DFT results

Crystal; Space group; Case; lab value; Functional; Remark; Specific surface energy [J/m2]
hexagonal Mn3CoGe2(10-12) slab; P-6m2; -; -; r²SCAN; -; 1.12
WOs; Pmma; (111) surface; -; r²SCAN; -; 3.04
tetragonal MgAl2O4(100) slab; I-42d; -; MgAl2O4 (spinel, Fd-3m): mean surface energy = 1.8 J/m² (surface enthalpy, average over faces, derived indirectly, oxide melt solution calorimetry); r²SCAN; -; 1.73
orthorhombic BiPaCl8(111) slab; Pnma; -; -; r²SCAN+rVV10; -; 0.13
rhombohedral Rb2Sr2Au3Bi(01-18) slab; R-3m; -; -; r²SCAN+rVV10; -; 0.47
orthorhombic ZnGa2S4(121) slab; Imma; -; -; r²SCAN; perhaps lowered by a distortion; 0.07
hexagonal ordered Hf0.5Ti0.5CrGe(11-22) slab; P-62m; -; -; r²SCAN; -; 1.82
Al2O3; Pna21; (102) surface; Al2O3 (phase not stated): mean surface energy = 0.905 J/m² (face); r²SCAN; -; 1.84
CuMn3F8; P1; (1-11) surface; -; r²SCAN+U; may be polar; 0.57
triclinic Rb4KBaMg8Ga8(NO)F48·2H2O(1-11) slab; P1; -; -; r²SCAN; perhaps lowered by a distortion; 0.53
hexagonal ScNi5(10-10) slab; P6/mmm; -; -; r²SCAN; -; 2.16
YMnCoSi2; P4/nmm; (103) surface; -; r²SCAN; -; 1.54
tetragonal BaAu2O2(103) slab; I41/amd; -; -; r²SCAN; may be polar; 0.73
rhombohedral Fe6NiIr3(10-10) slab; R3m; -; -; r²SCAN; -; 2.50
KHgAs; P63/mmc; (0001) surface; -; r²SCAN+rVV10; -; 0.48
Zr2Nb5WFe11; P-6m2; (10-11) surface; -; r²SCAN; -; 2.57
hcp Co; P63/mmc; (10-10) surface; Co (β (HCP), P63/mmc): mean surface energy = 2.1 J/m²; r²SCAN; -; 2.37
orthorhombic CoPd5Si2(100) slab; Pmc21; -; -; r²SCAN; -; 1.69
trigonal AlSi3C3N(10-10) slab; P3m1; -; -; r²SCAN; may be polar; 3.03
tetragonal Fe2NiGa4(211) slab; I4/mmm; -; -; r²SCAN; -; 1.55
orthorhombic BaHgSnTe4(010) slab; Fdd2; -; -; r²SCAN+rVV10; -; 0.45
tetragonal Zr6MnRu3Al2O2(111) slab; P4mm; -; -; r²SCAN; perhaps lowered by a distortion; 1.76
monoclinic LiV7As8(021) slab; C2/m; -; -; r²SCAN; -; 1.27
tetragonal NbMn2(114) slab; I4/mmm; -; -; r²SCAN+rVV10; -; 2.49